Q: What does HSE06+D3(BJ) give for O at an interstitial site near the interface between the MoS2 monolayer and its amorphous HfO2 overlayer (0.2 Å into the monolayer MoS2 from interface 2, bonded to 1 Hf + 1 S at charge 0, bonded to 1 H + 2 Hf at charge -2, Fermi level at the VBM of monolayer MoS2, against O2 molecules) (remark: one site in one model; not checked against measurements)?
A: The defect formation energy in charge state 0 is -0.70 eV and the defect formation energy in charge state -1 is 1.40 eV.

Task: estimate the r2SCAN result for substitutional Zn neighboring substitutional Zn in silicon (ground-state configuration in each charge state) (remark: the spin is unsure).
Answer: acceptor level (0/-1) above Ev 0.21 eV, dε(0/-1)/dP, referenced to the VBM 1 meV/GPa and rate of change with pressure of EC − ET for the (0/-1) level -19 meV/GPa

Q: What does r2SCAN+rVV10 give for a 3-atom antimony cluster supported on β-Si3N4(10-10) bearing 4.5 NH2 and 4.5 NH per square nanometre (energetically preferred 3D or upright adsorption geometry)?
A: The shortest intracluster Sb–Sb distance is 2.77 angstrom, the min. distance to a surface nitrogen atom is 2.33 angstrom, the Q_Bader of the cluster is -0.10 e, the Hirshfeld-partitioned net spin moment on the supported cluster is 1.0 Bohr magnetons and the metal–support adhesion energy of the whole cluster, with the free cluster held in its adsorbed shape (positive if bound) is 1.31 eV.

Q: What does ωB97M-V/SMD//B3LYP-D4 with no outer waters give for the aqueous conversion of [Cd(C2H7NO)2(H2O)2]²⁺ (distorted octahedral, singlet, ligand bound by 2 alcohol OH and 2 amine N, protonated at coordinated alcohol O ×2) to [Cd(C2H7NO)2(H2O)]²⁺ (square pyramidal, singlet, ligand bound by 2 alcohol OH and 2 amine N, protonated at coordinated alcohol O ×2) (balanced by liquid water; ligand, in any protonation state: ethanolamine) (remark: not checked against measurements)?
A: The ΔG°(25 °C) is 5.7 kJ mol⁻¹.

Task: estimate the r2SCAN+rVV10 result for the reaction O-SiMe2Cl* + H2O → O-SiMe2(OH)* + HCl (co-reactant's ligand exchange; following O-H* + SiMe2Cl2 → O-SiMe2Cl* + HCl; the grafted Si is bonded to one O of the surface) on OH-terminated amorphous SiO2 (4.1 OH nm⁻²) (calculated in a cell of 1.45 square nanometers) (remark: one patch of a glass that a learned potential made).
Answer: ZPVE correction to ΔE‡ referenced to the adsorbed reactants 0.07 eV, zero-point energy correction to the transition-state energy relative to the separated reactants 0.15 eV, ZPE correction to the pre-reaction adsorption energy 0.07 eV and zero-point energy correction to the reaction energy (separated reactants to separated products) -0.01 eV

Task: estimate the r2SCAN+rVV10 result for CaTiO3 in the perovskite structure with 3 Nd and 3 Al substituting for Ca and Ti, respectively, per 8 f.u. (SQS, no configurational averaging, zero stress, space group: P1) (remark: not checked against measurements; 4f levels left out).
Answer: O character of the VBM 0.95 and Ti contribution to the conduction band minimum 0.94

Q: What does r2SCAN molecular dynamics give for the recoil ejection of MoN from the surface of initially clean Mo(110) surface with N at a coverage of 1.2 × 10¹⁴ cm⁻² (MoN with its shared ligands kicked outward normal to the surface, its Mo bonded to 10 surface Mo atoms and its N atoms making 3 bonds to surface Mo, Mo 1.10 Å under the uppermost atom, 0.84 nm², 0 K, one run at 9.319 eV recoil, fragment being the kicked atoms carrying any ligands that held on, minus any that split away)?
A: The total on-site magnetic moment of the departing fragment's atoms at 147.86 fs is 4.22 Bohr magnetons, the total on-site magnetic moment of the departing fragment's atoms at 201.01 fs is 4.46 Bohr magnetons and the total on-site magnetic moment of the departing fragment's atoms at 228.41 fs is 4.55 Bohr magnetons.

Q: What does rev-vdW-DF2 give for the band of the antisymmetric Ru-C stretch of C bonded to O and Ru (mixed with the skeletal bend at Ru bonded to six C and O; rock of CH3 bonded to C; the lower in wavenumber of 2 such; one mode per cell) at the reacting site after the step Ru(dmbd)(CO)3 → Ru(dmbd)(CO)2* + CO (dmbd = 2,3-dimethylbutadiene) on hydroxylated α-Al2O3(0001) slab bearing 15.3 bridging OH per square nanometer of surface (cell covering 1.4 square nanometres) (remark: the product may have lower forms)?
A: The mean bond length ⟨r⟩ of the stretching bonds is 1.885 angstrom.